DFT results

Rb3KC4O4 [Amm2] by WC => effective mass of electrons 0.62 m0
Mg6LaCu2 [P4/mmm] by r²SCAN => electronic density of states near the Fermi level (within about 0.4 eV) 0.523 states/eV per atom
BaCo2P2O8 [R-3], neutral Va_Co center, 52-atom host supercell, chemical potentials taken from the elemental phases by GGA-PBEsol => formation enthalpy 0.50 eV
Zr2FeIn (110) surface [P4/mmm], slab thickness = 4.4 Å by GGA-PBEsol => average distance from each atom to its closest neighbor 2.606 angstrom, geometric slab thickness excluding atomic radii 2.223 angstrom, separation of the closest pair of atoms 2.433 angstrom
KAgRuCl6 [P312], Se substituting for Cl, 5.56% Se by HSE (remark: doubtful) => calculated largest gap near EF 0.846 eV
LaPtAlSi2 [I4mm], (100) surface, 6.5 Å film by BEEF-vdW => electronic density of states near the Fermi level (within about 0.2 eV) 0.477 states/eV per atom
LaRhPtAl2 (100) surface [P4/nmm], slab thickness = 8.7 Å by r2SCAN+rVV10 => WF 3.88 eV
BaCaCuBiO5 [P4mm] by GGA-PBEsol => lattice constant a 3.974 angstrom, unit-cell parameter c 8.564 angstrom
Rh2CuSi [P4/mmm], Ga_Si center, 1 out of 8 by r2SCAN+SOC => electronic density of states near the Fermi level (within about 0.4 eV) 0.497 states/eV per atom
WAl12 [Im-3], Pb_Al center, 1 out of 24 by TM (remark: doubtful: it includes the strain energy of another functional's geometry) => substitution energy 1.30 eV
CaFeNiAs2, slab cut parallel to the (100) plane, thickness of about 8 Å, with substitution of the outermost As by P by r²SCAN => total magnetic moment per atom 0.55 Bohr magnetons per atom
γ-GdH3, neutral Va_Gd center, in the gadolinium-rich limit, using a cell of 24 atoms by HSE (remark: doubtful: it includes the strain energy of another functional's geometry) => formation enthalpy 7.51 eV
Zr7P4 [P-1], S_P center (site 4 of 4), 1 out of 16 by r²SCAN => substitution energy -0.04 eV
Cs2K2ZnBiSb [R3m] by HSE => calculated VBM–CBM gap 1.17 eV
In3Ga2As5 (100) surface [C2], slab thickness = 14.0 Å by r²SCAN => average distance from each atom to its closest neighbor 2.542 angstrom, geometric slab thickness excluding atomic radii 13.87 angstrom, separation of the closest pair of atoms 2.455 angstrom
IrGa2O6 (100) surface [Pnnm], slab thickness = 9.0 Å by HSEsol+SOC => WF 7.58 eV
Zr3Au2Zn4 [C2/m], (001) surface, 14.0 Å film by HISS => calculated VBM–CBM gap 0.00 eV
Cs2RbK2CuSb2 [R-3m] by revPBE0 => calculated largest gap near EF 2.424 eV, calculated energy gap between occupied and unoccupied states 2.424 eV
HfSnTe4 [Cmc21], neutral Xe interstitial, 36-atom cell by r2SCAN+rVV10 => calculated largest gap near EF 0.470 eV, calculated energy gap between occupied and unoccupied states 0.470 eV
BaAu4In6 [P-6m2], neutral Va_Au center (8-fold site), 33-atom host supercell, chemical potentials taken from the elemental phases by r²SCAN (remark: doubtful) => formation enthalpy 0.96 eV
K2CdGeSe4, (100) film, about 8 Å thick (on the ordered crystal's own axes), with S for the outermost Se by r²SCAN => E_vac − E_VBM 5.79 eV
SrHOI (11-20) surface [P63mc], slab thickness = 4.2 Å by HSE => calculated VBM–CBM gap 5.01 eV
LaZr2Ir2 [I4/mmm] by GGA-PBEsol => formation enthalpy -0.72 eV atom⁻¹
Ta2Sn3S2Se8 [P3m1], neutral Va_Se center (site 6 of 8), calculated in a cell of 45 atoms by HSE06+D3(BJ) => electronic density of states near the Fermi level (within about 0.4 eV) 0.261 states/eV per atom